Relaxed structures from a DFT study of an O vacancy near the interface of Al2O3 on In-terminated InP(001)

They can include metastable forms and reference structures, such as a clean host or a free molecule. Learned potentials proposed many of the starting structures, and made any amorphous part.

A periodic cell (Al116H4In112O195P96, charge +1, net moment 1 μB), relaxed in HSE06:
523
Lattice="11.8136 11.8136 0 -11.8136 11.8136 0 0.3338 0.4991 31.6408" pbc="T T T"
In -5.372 5.699 0.029
In -5.385 17.514 0.023
O -3.945 10.843 0.071
O 7.881 10.829 0.112
In -11.308 11.95 0.075
In 0.479 11.941 0.081
In -2.818 3.059 0.166
In 2.757 3.313 0.22
In -0.335 6.337 0.178
In -2.84 14.878 0.171
In 2.733 15.132 0.239
In -0.325 18.123 0.186
In 6.079 11.846 0.445
In -5.75 11.852 0.402
In -2.911 9.242 0.883
In 8.92 9.226 0.913
In -8.877 9.106 0.99
In 2.921 9.109 1.004
P 4.517 4.738 1.567
P 4.517 16.553 1.567
P -1.515 4.658 1.699
P -4.408 13.58 1.705
P 7.425 13.587 1.713
P -1.527 16.464 1.71
P 1.55 1.715 1.813
P -4.489 7.485 1.772
P 7.32 7.478 1.776
P 1.532 13.523 1.824
P 1.369 19.239 1.844
P 1.357 7.425 1.854
P -1.195 10.772 1.868
P 10.643 10.768 1.867
P -7.252 10.641 2.035
P 4.551 10.638 2.05
In 0.022 3.202 3.178
In 3.065 6.077 3.215
In -2.854 12.124 3.215
In 8.978 12.12 3.209
In 0.011 15.012 3.194
In -5.913 15.079 3.153
In 5.906 15.083 3.151
In 3.07 17.894 3.218
In -2.956 6.099 3.257
In 0.038 9.117 3.32
In -2.963 17.907 3.266
In 0.052 20.926 3.321
In -5.829 8.992 3.362
In 5.98 8.987 3.365
In -8.831 12.147 3.374
In 2.975 12.152 3.384
P -1.43 1.781 4.741
P -4.423 4.645 4.737
P 1.552 4.625 4.682
P -1.45 7.586 4.722
P -4.313 10.571 4.692
P 7.509 10.568 4.679
P -7.276 13.592 4.747
P 4.541 13.595 4.745
P 1.55 16.443 4.686
P -4.429 16.453 4.745
P -1.446 19.399 4.72
P -7.382 7.59 4.78
P 4.426 7.584 4.78
P -10.252 10.567 4.788
P 1.552 10.566 4.79
P -1.444 13.59 4.754
In 0.042 0.26 6.187
In -2.915 3.209 6.216
In 3.009 3.196 6.214
In -5.858 6.133 6.222
In 0.082 6.126 6.157
In 5.948 6.129 6.227
In -2.884 9.093 6.203
In 8.934 9.095 6.198
In -5.812 12.044 6.172
In 6.011 12.043 6.157
In 0.036 12.069 6.194
In -2.925 15.021 6.232
In 3.013 15.014 6.213
In 0.083 17.945 6.165
In -8.799 9.107 6.264
In 3.007 9.101 6.26
P 1.534 1.715 7.682
P -1.404 4.677 7.665
P 4.473 4.662 7.704
P -4.374 7.629 7.679
P 1.521 7.599 7.684
P 7.437 7.631 7.671
P -7.296 10.593 7.688
P -1.418 10.572 7.68
P 4.527 10.588 7.665
P 10.4 10.579 7.672
P -4.374 13.515 7.7
P 1.539 13.526 7.676
P 7.453 13.513 7.681
P -1.408 16.495 7.67
P 4.484 16.479 7.699
P 1.525 19.425 7.689
In -2.872 6.158 9.134
In 0.045 9.082 9.145
In 3.036 12.053 9.132
In 0.061 15.006 9.141
In 5.98 15 9.143
In -2.88 17.98 9.134
In 0.052 20.916 9.146
In 0.056 3.194 9.151
In 3.001 6.138 9.162
In -5.841 9.103 9.162
In 5.97 9.105 9.154
In -2.887 12.041 9.161
In 8.933 12.048 9.156
In -8.795 12.06 9.152
In -5.854 15.002 9.16
In 3.017 17.963 9.154
P -1.402 1.708 10.639
P -4.34 4.672 10.605
P 1.51 4.687 10.643
P -7.305 7.604 10.637
P 4.498 7.605 10.623
P -10.294 10.588 10.622
P -4.362 10.568 10.646
P 1.549 10.559 10.586
P 7.455 10.572 10.63
P -7.333 13.539 10.644
P -1.399 13.518 10.627
P 4.508 13.53 10.618
P -4.361 16.504 10.607
P 1.527 16.501 10.621
P -1.408 19.438 10.637
P -1.413 7.611 10.65
In 3.026 15.028 12.05
In 2.986 20.893 12.047
In -2.866 3.214 12.089
In 2.987 3.209 12.092
In -5.789 6.141 12.102
In 5.994 6.158 12.109
In -2.902 9.074 12.114
In 2.981 9.057 12.059
In 8.919 9.089 12.098
In 0.091 12.021 12.075
In 11.871 12.047 12.14
In -5.818 12.083 12.094
In 6.007 12.079 12.092
In -2.872 15.036 12.057
In 0.067 17.965 12.118
In 0.05 6.144 12.156
P 4.49 10.537 13.462
P -7.338 10.556 13.478
P -4.34 13.597 13.549
P 1.555 13.554 13.511
P 4.533 16.459 13.545
P 1.502 1.776 13.597
P -1.416 4.65 13.643
P 4.486 4.679 13.559
P -4.32 7.577 13.642
P 1.519 7.646 13.633
P 7.497 7.597 13.615
P -1.397 10.543 13.552
P 10.356 10.563 13.602
P 7.491 13.568 13.572
P -1.398 16.467 13.59
P 1.533 19.461 13.603
In 3.05 12.041 14.887
In -8.771 12.062 14.915
In 3.007 6.121 15.039
In -5.849 9.145 14.959
In 6.008 9.175 14.963
In -2.802 12.128 14.953
In -5.869 15.02 15.034
In 0.066 14.958 15.038
In 3.084 17.968 14.971
In -0.045 9.043 15.126
In 8.944 12.107 15.085
In 5.974 14.987 15.059
In -2.856 17.901 15.112
In -0.037 20.86 15.081
In 0.016 3.181 15.174
In -2.866 6.078 15.18
P -4.384 10.721 16.312
P 4.596 7.608 16.435
P 1.409 10.768 16.371
P 4.692 13.239 16.426
P -7.174 13.335 16.437
P 1.703 16.381 16.412
P 1.398 22.563 16.382
P 7.316 10.746 16.482
P 4.555 19.437 16.487
P 1.543 4.711 16.594
P -1.361 13.499 16.576
P -4.374 16.426 16.602
P 10.433 13.448 16.697
P 7.419 16.395 16.652
P -1.309 19.247 16.69
P -1.335 7.462 16.754
In 2.943 9.128 17.451
In 2.814 20.878 17.525
In -3.024 9.096 17.623
In 8.845 9.099 17.587
In -8.813 14.756 17.637
In 3.108 14.668 17.656
In 6.327 6.465 17.923
In -5.544 6.423 17.978
In -2.822 14.951 18.08
In 0.53 17.764 18.127
In -5.411 12.215 18.202
In 0.317 12.298 18.158
In 8.825 14.784 18.169
In -11.458 12.202 18.252
O 1.46 7.971 18.363
O 1.42 19.577 18.422
In 0.447 6.182 18.456
In 6.045 12.141 18.465
O -4.614 8.13 18.587
O 7.298 8.109 18.616
O 1.477 13.919 18.759
O 1.576 1.972 18.878
O -3.815 13.382 19.082
H -1.983 16.092 19.082
O 7.748 13.21 19.164
O -7.493 15.099 19.233
O 4.428 15.126 19.175
H -2.242 4.039 19.305
O 2.633 10.162 19.303
O -9.433 10.024 19.373
O -3.342 10.233 19.424
O 8.559 10.239 19.391
O 3.301 6.009 19.676
Al 1.256 9.024 19.741
O 3.413 17.821 19.726
O 5.579 10.247 19.796
O 4.291 12.5 19.754
O 0.672 4.598 19.921
Al 7.081 9.299 19.921
O 0.657 16.526 19.872
O -5.803 17.674 19.929
Al 1.059 20.471 19.879
Al 4.54 4.875 19.975
Al -4.85 9.224 19.974
O -0.465 9.358 19.977
Al 4.598 16.616 20.032
O 6.079 17.604 19.994
O -0.601 21.106 19.991
O -6.545 9.727 20.125
O -0.325 11.803 20.056
O 11.482 11.756 20.14
Al 1.092 14.818 20.214
Al 1.099 2.926 20.279
Al -1.788 10.679 20.323
Al 3.926 10.855 20.318
Al 10.012 10.681 20.351
O -0.148 6.962 20.61
Al -8.187 9.874 20.615
Al 4.35 14.039 20.761
Al -3.826 13.285 20.883
Al -7.438 14.309 20.887
O 0.195 19.026 20.86
O -0.439 2.469 21.009
Al 7.912 13.227 20.979
O -5.578 14.062 21.012
O -0.422 14.326 20.977
O 2.204 8.351 21.095
O 6.211 13.982 21.146
Al 3.015 6.831 21.152
O 2.55 14.788 21.219
Al 3.139 18.587 21.223
O 2.501 20.231 21.172
O 2.563 2.978 21.327
O -2.297 12.296 21.314
Al 0.357 5.515 21.389
O -4.624 8.156 21.403
O 7.091 8.248 21.395
O 9.478 12.283 21.36
Al 0.474 17.412 21.382
Al 6.131 6.724 21.525
Al -0.897 8.364 21.498
Al -5.609 6.671 21.574
O -2.278 9.595 21.646
O 4.719 15.815 21.621
O -7.079 15.934 21.596
Al -0.951 20.246 21.599
O 9.471 9.65 21.716
O -3.283 14.925 21.657
O 8.484 14.867 21.713
Al -0.468 12.636 21.762
Al 11.305 12.611 21.819
O 3.131 10.66 21.986
O -4.526 11.975 22.02
O -7.537 12.899 22.038
Al -1.606 3.256 22.133
O 2.017 5.69 22.145
O 4.477 6.929 22.137
O 7.248 11.933 22.144
Al -1.554 15.126 22.112
Al -5.076 15.506 22.077
O -8.733 10.595 22.168
Al 6.665 15.464 22.159
O 2.115 17.462 22.163
O 4.562 18.707 22.222
O -0.902 16.781 22.326
O -0.966 4.896 22.399
O 4.224 12.988 22.35
O -10.623 12.729 22.522
O 1.198 12.744 22.536
O -4.905 17.267 22.506
O -1.982 7.405 22.639
Al 2.103 9.276 22.625
Al 3.035 15.876 22.621
O 6.894 17.216 22.597
O -2.035 19.226 22.628
Al 2.927 4.16 22.664
Al -3.378 8.57 22.696
Al 8.361 8.595 22.721
O 0.291 9.086 22.664
Al -5.881 12.843 22.699
O 0.283 20.952 22.7
Al 5.901 12.863 22.827
Al 2.062 21.061 22.814
Al -8.974 12.226 22.87
Al -2.891 11.508 22.966
Al 8.896 11.476 23.021
Al 2.8 12.14 23.002
O -1.004 11.498 23.198
O 10.792 11.478 23.266
O -0.893 2.288 23.439
O -0.887 14.167 23.438
O -5.382 14.454 23.466
O 6.444 14.458 23.595
Al -1.596 17.853 23.63
Al -1.641 6.032 23.66
O 1.501 3.754 23.792
O 2.814 8.122 23.791
O 1.563 15.543 23.777
Al 0.96 2.047 23.936
O 4.06 4.784 23.875
O -3.351 9.999 23.857
O 8.447 9.972 23.925
O 4.105 16.539 23.917
O 2.808 19.864 23.878
Al 3.727 6.592 23.994
O -4.246 7.7 24.038
O 7.519 7.688 24.04
Al -0.102 10.24 23.972
Al 0.973 13.861 23.955
O -3.056 12.933 24.095
Al 3.782 18.345 24.051
Al -0.112 22.062 24.073
O 1.726 10.347 24.233
O 8.758 12.903 24.159
Al -4.559 17.792 24.202
Al -4.649 6.014 24.291
O -8.991 13.111 24.415
O -2.901 16.974 24.399
O 1.673 22.063 24.395
O -2.938 5.201 24.483
O -5.736 12.227 24.478
O -0.174 6.373 24.607
O 6.084 12.218 24.595
O 2.73 13.04 24.55
O -0.148 18.176 24.608
Al -4.567 13.546 24.723
Al 7.263 13.519 24.818
Al 1.08 5.122 24.914
O 5.19 6.812 24.934
Al 1.125 16.906 24.9
O 5.277 18.651 24.916
Al 10.225 13.419 25.099
Al -1.605 13.456 25.075
Al 8.093 8.933 25.342
Al -3.701 8.965 25.296
Al 2.327 8.99 25.261
O 0.215 1.378 25.385
O 2.53 5.956 25.406
O -0.883 9.575 25.399
O 0.18 13.237 25.399
Al 4.992 16.327 25.429
Al -6.842 16.501 25.4
O -5.08 16.583 25.367
O 6.727 16.554 25.444
O 2.561 17.738 25.433
Al 2.322 20.722 25.365
O -0.902 21.344 25.463
O 6.289 9.543 25.626
O -5.524 9.564 25.589
O -2.426 7.6 25.777
O -2.452 19.368 25.778
Al -3.355 4.112 25.918
Al -0.521 7.78 25.891
Al -3.363 15.928 25.894
Al -0.525 19.557 25.929
O -1.658 3.292 25.978
Al -5.804 11.257 25.988
Al -8.161 13.268 26
O -1.678 15.128 25.983
Al -6.455 8.164 26.105
Al 5.329 8.151 26.108
Al 6.022 11.228 26.075
Al 3.633 13.191 26.078
O -7.263 14.85 26.093
O -4.07 14.298 26.175
O 4.562 14.747 26.16
O 7.769 14.292 26.255
O 1.175 8.326 26.387
O 3.654 8.763 26.375
O -2.156 12.28 26.449
O 3.671 20.52 26.443
O 0.967 4.286 26.477
O 9.682 12.26 26.498
O 0.974 16.081 26.471
O 1.164 20.073 26.479
O -7.302 11.856 26.657
O 4.515 11.803 26.757
O -3.283 9.73 26.896
O 8.531 9.701 26.934
Al -1.61 10.528 26.877
Al 10.203 10.505 26.93
Al 0.704 0.957 26.988
O 4.44 5.354 27.048
Al 0.688 12.788 26.987
O 4.458 17.108 27.043
Al 2.558 5.091 27.158
O -0.766 6.533 27.207
Al -2.53 6.636 27.248
O 0.179 11.179 27.239
O -9.469 13.269 27.238
Al 2.571 16.87 27.176
O -0.792 18.312 27.226
Al -0.465 3.578 27.262
O -5.297 7.445 27.28
O 6.512 7.45 27.285
O 2.33 13.231 27.313
Al -0.47 15.394 27.254
Al -2.556 18.439 27.27
O 0.206 22.974 27.262
O -4.945 12.083 27.351
O 6.886 12.076 27.417
O -3.244 16.847 27.435
O -3.198 5.033 27.457
Al -3.453 13.096 27.547
Al 8.379 13.09 27.602
Al 2.535 8.092 27.757
Al 2.55 19.852 27.835
Al 4.769 15.434 27.925
Al -7.055 15.466 27.87
O -0.314 1.976 28.04
O -0.337 13.796 28.04
O 1.875 6.43 28.123
O 1.881 18.191 28.162
Al 5.499 6.328 28.305
Al 7.613 8.845 28.291
Al -4.19 8.851 28.257
Al 5.522 18.117 28.301
O 3.02 3.785 28.352
O -1.046 9.418 28.404
O 3.024 15.574 28.382
O -1.041 21.231 28.444
O 4.106 7.564 28.542
Al -6.469 12.173 28.489
Al 0.223 6.123 28.57
O -5.757 9.666 28.634
Al 5.346 12.152 28.554
O -6.979 13.885 28.576
O -5.713 16.437 28.649
Al 0.218 17.919 28.583
O 4.114 19.315 28.604
O -3.008 7.47 28.667
O 6.057 9.682 28.665
O 4.839 13.866 28.652
O -3.331 14.478 28.707
O 6.127 16.417 28.666
O -3.016 19.27 28.696
O -0.184 4.419 28.835
Al 0.353 10.369 28.77
O 8.543 14.479 28.762
O -0.196 16.22 28.837
Al 0.374 22.168 28.795
O 1.942 9.529 28.859
Al -8.795 13.729 28.889
Al 3.015 13.711 28.949
Al -3.993 16.05 28.913
Al 7.857 16.052 28.929
O 1.96 21.317 28.894
O -2.644 12.122 28.997
O 9.186 12.111 29.04
O -8.165 11.93 29.264
O 3.646 11.928 29.341
Al -1.199 13.025 29.414
Al 10.634 13.028 29.425
Al -6.659 8.537 29.59
Al 5.123 8.555 29.59
Al -1.834 8.402 29.671
Al -1.834 20.203 29.698
O -0.381 7.1 29.822
O -3.366 9.545 29.752
O 8.447 9.532 29.783
O -0.379 18.907 29.83
O -0.073 11.701 29.908
O -0.051 23.515 29.917
O -5.714 7.077 29.96
O 6.047 7.081 29.966
Al -8.803 10.508 29.962
Al 2.969 10.496 29.977
Al -3.813 11.21 29.959
Al 8.013 11.2 30
O -5.405 12.042 29.985
O 6.421 12.029 30.036
O 1.712 2.131 30.111
O 1.685 13.939 30.147
Al 0.555 3.481 30.179
Al 0.528 15.287 30.19
O -3.715 4.814 30.638
O -3.738 16.62 30.624
O -0.924 2.479 30.73
O -7.657 9.383 30.715
O 4.113 9.366 30.723
O -0.961 14.292 30.722
H -7.545 14.842 30.845
H 4.233 14.852 30.851
O 1.279 4.716 31.198
O 1.248 16.53 31.208
O -1.453 8.47 31.419
O 2.079 10.842 31.442
O -9.683 10.871 31.429
O -1.449 20.26 31.444
